Simulation summary

crystal  space group  system  method  remark  result
Ni2AuIn2  P3m1  Pd substituting for Au (6-fold site), 1 in 6  r2SCAN meta-GGA  -  density of states within about 0.4 eV of the Fermi energy 0.559 states/eV per atom
Mg4RhCu3 intermetallic  P4/mmm  neutral interstitial H (H(i)), 32-atom host supercell  AM05  -  density of states within about 0.4 eV of the Fermi energy 0.378 states/eV per atom
MoPd12 intermetallic  Im-3  neutral native Mo interstitial (Mo(i)), 26-atom host supercell  BEEF-vdW  -  density of states within about 0.4 eV of the Fermi energy 1.009 states/eV per atom
ZnCr2Te4 (zinc chromium telluride)  Fd-3m  -  r2SCAN meta-GGA  -  density of states within about 0.4 eV of the Fermi energy 0.140 states/eV per atom; spin polarisation of the electronic states near the Fermi level 76.31 %; largest single-site spin moment (m_max) 3.259 μB
YCu11Zn intermetallic  P-1  -  SOGGA  -  density of states within about 0.4 eV of the Fermi energy 0.376 states/eV per atom
HfZr2S3Te3  P1  -  MS1  -  density of states within about 0.4 eV of the Fermi energy 0.177 states/eV per atom
SnHfNb2S8  P2/m  neutral Nb vacancy (site 1 of 2), 24-atom cell  HSE03  doubtful: the cell, or its vacuum, may be too small for this result  density of states within about 0.4 eV of the Fermi energy 0.363 states/eV per atom
NaIn3 intermetallic  Pm-3m  neutral interstitial O (O(i)), 32-atom host supercell  DFT (PBEsol)  -  density of states within about 0.4 eV of the Fermi energy 0.391 states/eV per atom
Nb4O5 (niobium oxide)  P4_2/nmc  Se dopant on an O site (SeO) (site 1 of 2), substitution level 1/20  r2SCAN meta-GGA  -  density of states within about 0.4 eV of the Fermi energy 0.307 states/eV per atom
CaCu3Se3 (calcium copper selenide)  R-3  Pb dopant on a Ca site (PbCa), substitution level 1/4  DFT-LDA  -  density of states within about 0.4 eV of the Fermi energy 0.577 states/eV per atom
Al4Ti3C6 (aluminum titanium carbide)  R-3m  neutral Ti monovacancy (VTi) (site 1 of 2), 52-atom host supercell  HSE06 hybrid DFT  -  density of states within about 0.4 eV of the Fermi energy 0.181 states/eV per atom
Ta3Mo5 intermetallic  I4mm  Ti dopant on a Ta site (TiTa) (next to 8 Mo and 6 Ta), substitution level 1/12  DFT (PBEsol)  -  density of states within about 0.4 eV of the Fermi energy 0.561 states/eV per atom
Ti6Sn2O  Fm-3m  neutral Ti interstitial, 36-atom cell  DFT (PBEsol)  -  density of states within about 0.4 eV of the Fermi energy 1.014 states/eV per atom
Ca3Pd4Al4 intermetallic  I-42m  Pt dopant on a Pd site (PtPd), substitution level 1/12  SCAN+rVV10  -  density of states within about 0.4 eV of the Fermi energy 0.457 states/eV per atom
PuRuB4  Cmmm  -  HSE06 hybrid DFT  not the ground state  density of states within about 0.4 eV of the Fermi energy 0.120 states/eV per atom; spin polarisation of the electronic states near the Fermi level 25.53 %; largest single-site spin moment (m_max) 4.406 μB
NbRh  Pmma  -  HSE06 hybrid DFT  -  density of states within about 0.4 eV of the Fermi energy 0.729 states/eV per atom
Nb2CuAl3 intermetallic  P6_3/mmc  -  r2SCAN meta-GGA  -  density of states within about 0.4 eV of the Fermi energy 0.313 states/eV per atom
Yb2InGe2 (ytterbium indium germanide)  P4/mbm  -  HSE06 hybrid DFT  -  density of states within about 0.4 eV of the Fermi energy 0.400 states/eV per atom
YRhPtSi2 (yttrium rhodium platinum silicide)  P4/nmm  neutral Y monovacancy (VY), 40-atom host supercell  SG4  -  density of states within about 0.4 eV of the Fermi energy 0.353 states/eV per atom
Hf2Cu2Ga intermetallic  P4/mbm  -  optB86b-vdW  -  density of states within about 0.4 eV of the Fermi energy 0.642 states/eV per atom
CaScSe2  P4/nmm  -  HSE06 hybrid DFT  -  density of states within about 0.4 eV of the Fermi energy 0.300 states/eV per atom
YSc2Al intermetallic  P4mm  In dopant on an Al site (InAl), substitution level 1/8  DFT (PBEsol)  -  density of states within about 0.4 eV of the Fermi energy 1.191 states/eV per atom
Nb5WC2N4  Imm2  Ti substituting for Nb (site 1 of 3), 1 in 10  DFT (PBEsol)  -  density of states within about 0.4 eV of the Fermi energy 0.380 states/eV per atom
LaScNi4 intermetallic  F-43m  -  DFT-LDA  -  density of states within about 0.4 eV of the Fermi energy 0.712 states/eV per atom
AgAl6 intermetallic  R-3m  neutral native Al interstitial (Al(i)), 28-atom host supercell  DFT (PBEsol)  -  density of states within about 0.4 eV of the Fermi energy 0.335 states/eV per atom
L12 PdCu3  Pm-3m  -  r2SCAN+D3(BJ)-ATM  -  density of states within about 0.4 eV of the Fermi energy 0.350 states/eV per atom
Ca3AlO (calcium aluminum oxide)  Pm-3m  Zn dopant on a Ca site (ZnCa), substitution level 1/24  SOGGA  -  density of states within about 0.4 eV of the Fermi energy 0.524 states/eV per atom
YAu2Al2 intermetallic  I4/mmm  neutral Y monovacancy (VY), 25-atom host supercell  SCAN+rVV10  -  density of states within about 0.4 eV of the Fermi energy 0.465 states/eV per atom
CoSn2 (cobalt distannide)  I4/mcm  Fe dopant on a Co site (FeCo), substitution level 1/8  HSEsol  -  density of states within about 0.4 eV of the Fermi energy 0.302 states/eV per atom
Hf2PdSi2 (hafnium palladium silicide)  Immm  Al dopant on a Si site (AlSi), substitution level 1/16  BEEF-vdW  -  density of states within about 0.4 eV of the Fermi energy 0.568 states/eV per atom
TiCoNi2 intermetallic  P4/mmm  Zn dopant on a Ni site (ZnNi), substitution level 1/16  r2SCAN meta-GGA  -  density of states within about 0.4 eV of the Fermi energy 0.438 states/eV per atom; spin polarisation of the electronic states near the Fermi level -71.72 %; total spin moment per cell 4.711 μB; largest single-site spin moment (m_max) 0.794 μB
NbSn intermetallic  Cmcm  -  r2SCAN+SOC  -  density of states within about 0.4 eV of the Fermi energy 0.523 states/eV per atom